DFT results

When Al in place of Hf paired with a vacancy of O at the 180° domain wall on (010) in polar orthorhombic (Pca21) HfO2 (with the tetragonal pattern reversed and the polar layers in register, which is locally Pbca, charge +1, defect at (0, 0, 0) and (-0.25, -0.25, -0.25) of the non-polar parent's cell, 3-fold O site, one defect per 53 Å² of wall, wall moving with oxygen crossing the cation plane) is calculated with r²SCAN on r²SCAN+rVV10 geometries (remark: not checked against measurements), the DW migration barrier, defect-free, same wall area is 0.856 eV.
We ran harmonic transition-state theory on RPBE//rev-vdW-DF2 on the reaction CH3Cl* → CH3* + Cl* on Sc/Si-terminated ScSi(010) (axes c < a < b) (remark: the program warned about an electronic state) and found that its lg(k_fwd/s⁻¹) at 200 °C is 10.3, its lg(k_fwd/s⁻¹) at 300 °C is 10.7, its lg(k_fwd/s⁻¹) at 400 °C is 10.9 and its log10(k_rev/s⁻¹) at 300 °C, per site at unit coverages is -12.2.
When a two-atom system of uncharged Cu and Bi in free space (lowest unrestricted SCF solution located) is calculated with scalar-relativistic r²SCAN, the 2M_S at R = 1.6 Å is 2, the 2M_S at R = 1.8 Å is 2, the 2M_S at R = 2 Å is 2 and the 2M_S at R = 2.2 Å is 2.
We ran r²SCAN+rVV10 on one H2O molecule in fluorinated silicate glass (SiOF) containing 7 at.% F (Si36F8O68 cell) (TS, bottleneck of a single cell, ring of 10 Si + 10 O, center 2.37 Å from nearest unperturbed host atom, min. contact H–F 1.80 Å) (remark: the glass is a bond-switching model) and found that its net molecular charge (Bader) is 0.00 e, its maximum intramolecular bond distance is 0.966 angstrom, its max. glass-atom displacement is 0.47 angstrom and its distortion energy of the glass matrix is 0.14 eV.
When substitutional Mn solute on the Ru site at a coherent (10-11) twin boundary in ruthenium metal (Ru) (P63/mmc, #194) is calculated with r2SCAN, the magnetic moment of Mn (on the tighter site in the fault plane) is 2.96 μB and the local magnetic moment on Mn in the bulk-like region away from the fault is 3.11 μB.
When wz-AlN:Zn,Hf with 8.33% Zn and 8.33% Hf as percentages of all cation sites ((0001) film, ε_xx = ε_yy = -2%, single SQS cell (Al40Zn4Hf4N48)) is calculated with r2SCAN (remark: not checked against measurements), the basal-plane static dielectric constant at fixed strain is 8.31 and the c-axis static dielectric constant, strain-clamped is 10.83.
When the step AlH(CH3)2Cl* + Cu* → AlH(CH3)Cl* + Cu(CH3)* on the Al-terminated (001) facet of the θ phase of CuAl2 is calculated with harmonic transition-state theory on rev-vdW-DF2 (remark: this method missed its lab check on barriers; an adsorbate has partly split; the surface itself rearranges; further bonds break past the saddle), the log10 of the forward rate constant in s⁻¹ at 200 °C, per site at unit coverages is 3.1, the log10 of the forward rate constant in s⁻¹ at 300 °C, per site at unit coverages is 4.6 and the log10 of the forward rate constant in s⁻¹ at 400 °C, per site at unit coverages is 5.6.
When N on O's site next to a vacancy of O in InGaZnO4 (P2/m) (with its cations ordered, on the O site with 2 Ga + 2 Zn neighbours at a mean 2.03 Å and the O site with 3 In + 1 Zn neighbours at a mean 2.12 Å, net spin 1 μB at charge +2 and 0 μB at charge +1, in a metastable form at charge +1) is calculated with HSE06 (remark: the pair isn't bound at some charges; such barriers missed their lab check, and real ones can be far lower), the E_b,n (classical, CC diagram, q = +2 before capture) is 0.06 eV, the Marcus activation energy for electron capture by the defect in charge state +2 is 0.05 eV, the ΔE_b for hole capture, q = +1 (classical, from potential energy curves along the configuration coordinate) is 0.05 eV and the activation barrier for capture of a hole at charge +1, Marcus model is 0.04 eV.
When the gas-phase abstraction Rh(Me-amd)(CO)2 + H → Rh(CH3NC(CH3)NCH2)(CO)2 + H2 (Me-amd: N,N'-dimethylacetamidinate) is calculated with transition-state theory with Eckart tunneling on PBE0-D3(BJ)//ωB97X-D3(BJ) (remark: not checked against measurements), the log10 k at 100 °C (high-pressure limit, k in cm³ molecule⁻¹ s⁻¹) is -11.2, the log10 k at 200 °C (high-pressure limit, k in cm³ molecule⁻¹ s⁻¹) is -11.1, the log10 k at 300 °C (high-pressure limit, k in cm³ molecule⁻¹ s⁻¹) is -11.0 and the log10 k at 400 °C (high-pressure limit, k in cm³ molecule⁻¹ s⁻¹) is -10.9.
We ran r²SCAN-D4//ωB97X-D3(BJ) on the gas-phase dissociative electron attachment e⁻ + TiMe4 → TiMe3⁻ + CH3 (remark: not checked against measurements; a ground state's spin is unsure) and found that its thermodynamic energy threshold E_thr at 0 K is 2.30 eV.
When a W atom (in C5O5W; bonded to 5 C, and to 3 W of the surface) of reacted W(CO)6 (split into C5O5W (on W) and CO (on W)) on pristine W(110) (adsorbate coverage of 0.88 per nm²) is calculated with r²SCAN ΔSCF on r²SCAN+rVV10 geometries (remark: its lab check passed, but had no case like this; other products may be lower; less sure for a transition metal in a compound), the BE(W 4f7/2) relative to the Fermi edge with single-line experimental calibration is 31.10 eV, the ΔBE(W 4f7/2) vs. the substrate peak is -0.29 eV, the initial-state component of the W 4f7/2 binding energy shift with respect to the substrate line is -0.50 eV and the W 4f7/2 core-level shift from the substrate line (final-state part only) is 0.21 eV.
We ran r²SCAN ΔSCF on a Ti atom (bonded to 1 O at 1.98 Å and 5 N at 2.04 to 2.20 Å; 3.1 Å from the defect's centre; in the electrode's outer plane) at C on O's site (0.8 Å outside the electrode's outer plane) in a stack of TiN(001)/m-ZrO2(010)/TiN(001) stack with 5.5 extra O atoms per nm² (remark: atoms' shifts narrowly missed their lab check; one small model of the interface; includes a wider rearrangement of the stack; atoms move off their sites) and found that its Ti 2p core-level shift (CLS) referenced to the same atom in the defect-free cell is -0.62 eV.
We ran HISS on F_O in amorphous In-Zn oxide (In:Zn = 1:1) (Fermi level at the conduction-band minimum, relative to ½F2 and ½O2) (remark: a learned potential made the glass; not checked against measurements; some sites trap no further electrons) and found that its σ of the defect formation energy E^f over all sampled sites for q = +1 is 0.26 eV.
When F on O's site next to a vacancy of Ga in β-Ga2O3 (C2/m) (charge -1, spin 1/2, on the Ga site with 4 O at a mean 1.84 Å and the O site with 3 Ga at a mean 1.91 Å, about Cs symmetry, nucleus: F with 2 Ga at 1.95 to 1.96 Å, part of the defect, 6.31 Å from the atom with the most spin) is calculated with DD-PBE0 on HSE06 geometries, the isotropic part of the fluorine-19 hyperfine coupling is 0.29 MHz, the anisotropic ¹⁹F hyperfine constant b (A∥ = a + 2b) is -0.22 MHz and the spin-up minus spin-down electron count in the atom's Voronoi cell is 0.000 electrons.
When the reaction O-H* + RuO4 → O-RuO3(OH)* on wurtzite-phase ZnO(0001) hydroxylated to a coverage of 5.6 bridge-bonded OH per nm² (in-plane cell area 1.08 nm², pressure of the gas 10 Pa) is calculated with transition-state theory on optB88-vdW//r²SCAN+rVV10 (remark: r2SCAN+rVV10 missed its lab check on sticking probabilities; a higher saddle may lie on the way; other bonds change too; the path was followed in a higher electronic state; the polar slab has an unscreened field), the base-10 logarithm of the reverse rate coefficient in s⁻¹ at 250 °C is 10.3.
We ran r²SCAN+rVV10 on a free-standing (001) film of 7 cation layers cut from tetragonal (P42/nmc) HfO2 (indexed on a 3.6 × 3.6 × 5.2 Å cell, bare) (remark: not checked against measurements) and found that its average bond length of 2-fold coordinated surface O is 2.02 angstrom, its average q_Bader of surface O bound to 2 cations is -1.26 e, its average bond length of 4-fold coordinated surface O is 2.24 angstrom, its average q_Bader of surface O bound to 4 cations is -1.33 e, its average bond length of 3-fold coordinated surface O is 2.13 angstrom and its average q_Bader of surface O bound to 3 cations is -1.33 e.
When an O_N-Ge_Al pair in w-aluminum nitride (lowest-energy configuration for each charge state) is calculated with HSE06 (remark: not checked against measurements), the lowest principal value of the force dipole tensor at defect charge q = 0 (positive when it dilates the crystal) is 3.2 eV, the intermediate eigenvalue of the elastic dipole tensor in charge state 0 (positive for lattice expansion) is 3.3 eV and the elastic dipole tensor, max. principal value (q = 0, > 0 for expansion) is 15.5 eV.
We ran HISS on V_O defect in the interface region of a-SiO2 on a-InGaZnO4 (3.3 Å into the amorphous InGaZnO4 from interface 1, total charge +1, reaction: H in the O vacancy → the vacancy + H on a nearby anion) (remark: one path at one site in one model; not checked against measurements) and found that its activation energy for the reverse reaction, E_a,r is 1.52 eV.
We ran optB88-vdW//r²SCAN+rVV10 on the reaction N-H* + PCl3 → N-PCl2* + HCl on amorphous Si3N4 surface with 4.3 NH2 nm⁻² and 4.3 NH nm⁻² (simulation cell cross-section 1.16 nm²) (remark: not checked against measurements; its edge-sharing tetrahedra may be unusually reactive; one patch of a glass that a learned potential made; the adsorbed by-product has given its proton to another atom; the slab has a lower form) and found that its reaction energy from the separated reactants to the adsorbed products is -2.06 eV and its gaseous product desorption energy is 1.30 eV.
When a surface O atom (bonded to 3 Al; 3.7 Å below the adsorbate-free surface's top heavy atom) beside reacted GaMe3 (split into C2H6Ga (on F) and CH3 (on Al)) on am-Al2O3 with a surface F concentration of 7.2 at./nm² (adsorbate coverage of 0.90 per nm²) is calculated with PBEsol ΔSCF on r²SCAN+rVV10 geometries (remark: its lab check passed, but had no case like this; one small patch, and a learned potential made the glass; the surface is metastable, as it has a lower form; other products may be lower), the E_B(O 1s) (adsorbate-free surface E_vac = 0, calibrated to one experimental line) is 537.46 eV and the ΔBE(O 1s) vs. the substrate peak is -0.28 eV.
When the initial uptake of MoO2Cl2 after the inhibitor acetylacetone (enol) (100 Pa; a layer with a one-molecule gap in each cell wherever it stays) on bare Mo(110) vs. amorphous Si3N4 (4.3 nm⁻² NH2, 4.3 nm⁻² NH) (precursor partial pressure 10 Pa) is calculated with transition-state theory on optB88-vdW//r²SCAN+rVV10 (no better than guessing on published processes) (remark: r2SCAN+rVV10 missed its lab check on sticking probabilities; first steps on ideal surfaces, not a film's selectivity; one patch of a glass that a learned potential made; the slab has a lower form; this approach missed its lab check on selectivity; uptake on Mo(110) may be too high), the log10 of the relative uptake rate on Mo(110) versus Si3N4 at 250 °C is 6.5 and the log10 of the relative uptake rate on Mo(110) versus Si3N4 at 400 °C is 6.2.
We ran rev-vdW-DF2 on the reaction SiCl3CH3* → SiCl2CH3* + Cl* on Si-terminated HfSi(210) (axes b < c < a) and found that its silicon-chlorine distance in the activated complex (bond being broken) is 2.12 angstrom, its ν_imag of the transition state (magnitude, slab frozen) is 64 1/cm, its Q_ads^TS (Bader, net) is -0.16 e and its zero-point vibrational energy correction to the forward reaction barrier is -0.02 eV.
When the reaction Mo(cht)(CO)3 → Mo(cht)(CO)2* + CO* (Mo(cht)(CO)3 = tricarbonyl(cycloheptatriene)molybdenum) at a full inhibitor layer of butylphosphonic acid (bound by BuPO3H2 → PC4H10O3* + ½ H2; 5.6 per nm²), less one molecule per cell, on bare TiN(100) (1.78 nm² cell, gas at 10 Pa) is calculated with transition-state theory on optB88-vdW//r²SCAN+rVV10 (remark: not checked against measurements; a surface atom is drawn up, over an unknown barrier; from a constrained structure, not a true saddle; its electronic state is in doubt; the final products' energy is unknown; with estimated vibrations), the log10 of the site-normalized net reaction rate in s⁻¹ at 150 °C, with competing channels neglected is -95.9, the log10 of the site-normalized net reaction rate in s⁻¹ at 250 °C, with competing channels neglected is -78.2 and the log10 of the site-normalized net reaction rate in s⁻¹ at 350 °C, with competing channels neglected is -66.1.
We ran transition-state theory on r²SCAN+rVV10 (no better than guessing on published processes) on the initial uptake of isopropoxodimethylaluminium after the inhibitor butanethiol (100 Pa; a layer with a one-molecule gap in each cell wherever it stays) on bare copper(111) versus amorphous SiO2, OH coverage 4.1 nm⁻² (precursor partial pressure 10 Pa) (remark: this method missed its lab check on sticking probabilities; first steps on ideal surfaces, not a film's selectivity; one patch of a glass that a learned potential made; the limits are for a further step that takes 1 s or no time; the reference surface relaxed to a lower form; the slab has a lower form; this approach missed its lab check on selectivity; uptake on Cu(111) is rough; uptake on SiO2 may be too high) and found that its lower estimate of log10 of the relative uptake rate, Cu(111) vs. SiO2, at T = 150 °C is -11.5, its lower estimate of log10 of the relative uptake rate, Cu(111) vs. SiO2, at T = 250 °C is -10.4, its upper limit of log10 of the uptake rate on Cu(111) over that on SiO2 at 150 °C is -7.6 and its upper limit of log10 of the uptake rate on Cu(111) over that on SiO2 at 250 °C is -7.3.
When SiH2Cl(ads) → SiHCl(ads) + H(ads) on Si-terminated CoSi2(111) is calculated with harmonic transition-state theory on optB88-vdW//rev-vdW-DF2 (remark: the same calculation in rev-vdW-DF2 missed its lab check on barriers), the lg(k_fwd/s⁻¹) at 200 °C is 10.3, the lg(k_fwd/s⁻¹) at 300 °C is 10.7, the lg(k_fwd/s⁻¹) at 400 °C is 11.0 and the log10(k_rev/s⁻¹) at 300 °C, per site at unit coverages is 8.6.
We ran r²SCAN + T-matrix and Boltzmann transport on La_C in cubic diamond (carbon) (+1 charge state, 1 × 10²⁰ defects per cm³, excluding phonon scattering by free carriers) (remark: this method missed its lab check on dopants that give free carriers) and found that its phonon thermal conductivity at 200 K is 511 W/(m K), its phonon thermal conductivity at 400 K is 342 W/(m K) and its phonon thermal conductivity at 600 K is 317 W/(m K).
We ran RPBE//r²SCAN+rVV10 on the reaction TaCl5 → TaCl2* + Cl* + Cl* + Cl* (in which further bonds part too) on bare Mo(110) surface (simulation cell cross-section 1.12 nm²) (remark: not checked against measurements; other bonds change too) and found that its ΔE_r for forming the adsorbed products from the non-interacting reactants, with the surface annealed is -2.73 eV.
We ran r2SCAN on YCu2Sn2 (P4/nmm, #129) and found that its unit-cell parameter a is 4.345 angstrom and its lattice parameter c is 10.723 angstrom.
When V_O defect in the interface region of a-Hf0.5Zr0.5O2 on a-SiO2 (distance to interface 1 = 0.3 Å, in a-Hf0.5Zr0.5O2, nearest neighbors 1 × Si, 1 × Zr) is calculated with HSE06 (remark: one site in one model; a metastable level; a lower structure may be missing; this method missed its lab check), the (+2/+1) charge transition level above the VBM of amorphous Hf0.5Zr0.5O2 is 4.09 eV, the trap level (+2/+1) below E_C of a-Hf0.5Zr0.5O2 is 1.22 eV, the (+2/+1) charge transition level above the VBM of amorphous SiO2 is 4.87 eV and the trap level (+2/+1) below E_C of a-SiO2 is 2.60 eV.
When the reaction NH3(g) → NH2* + H* (dissociative adsorption) at the two atoms of one dimer (bare Si and bare Si) on otherwise chlorine-terminated Si(001)-2×1 surface (slab area 2.36 nm² per cell) is calculated with rev-vdW-DF2//r²SCAN+rVV10 (remark: not checked against measurements), the energy of adsorption of the unreacted species (exothermic taken as negative) is -1.88 eV and the final-state energy referenced to the separated reactants is -2.39 eV.
We ran r²SCAN+rVV10 on a free-standing (111) slab of monoclinic (P21/c) Hf0.5Zr0.5O2 with 5 cation layers (Hf planes alternating with Zr planes, HCl coverage: 3 per 49 Å² cell on each face) (remark: not checked against measurements; sensitive to the arrangement of H) and found that its absolute vacuum-level difference between the two surfaces is 0.85 eV and its change in ionization potential relative to the bare film (from the bulk VBM, averaged over both surfaces) is 1.39 eV.
When the BCC W(110) to Os2Al3-type Ru2Al3(110) contact (from bottom to top, interface supercell of 13:3 surface cells, strain no more than 2%, close-packed rows 1° off those of the crystal before) is calculated with PBEsol + Landauer transport (remark: the same calculation in r2SCAN missed its lab check on sharp joins of pure metals; an idealized interface), the RA product is 2.71 fΩ m², the 1 − T̄ for electrons incident from the lower W (T̄ = mean transmission probability) is 73.7 %, the mean interface reflection probability for electrons from the upper Ru2Al3 is 54.5 % and the Landauer conductance per unit area is 0.2365 ×10¹⁵ S/m².